According to HISS, the (11$\bar{2}$0) InAl$_{2}$B$_{2}$As$_{5}$ surface (No. 160) (d$_{slab}$ = 5.7 Å) (remark: doubtful: it includes the strain energy of another functional's geometry) has a surface energy of 0.48 J/m².
According to N12, LaRuSbO$_{6}$ (No. 149) has a net moment of 0.22 μB per atom.